DFT results

[BEEF-vdW on rescaled rev-vdW-DF2 geometries] tin replacing one titanium atom 4.6 Å below the C54 TiSi2(131) surface terminated by silicon and titanium, axes a < b < c (remark: the same calculation in rev-vdW-DF2 missed its lab check on pure metals): substitution energy (Sn taken from solid α-Sn, Ti returned to solid Ti) = 4.26 eV